First-principles data

Yttrium substituting for indium in c-In2O3 (charge +1, spin 1/2, on the In site with 6 O at a mean 2.19 Å, about C2 symmetry, nucleus: In with 6 O at 2.15 to 2.18 Å, 2.15 Å from the atom with the most spin) was studied in HSE06, where its ¹¹⁵In nuclear quadrupole coupling constant equals -79.5 MHz, its η equals 0.56, its N↑ − N↓ in the atom's Voronoi cell equals -0.013 electrons, its PAW-sphere s spin population of the atom equals -0.010 electrons, its p-orbital spin population in the atom's PAW sphere equals -0.011 electrons and its integrated d spin density inside the atomic PAW sphere equals 0.003 electrons.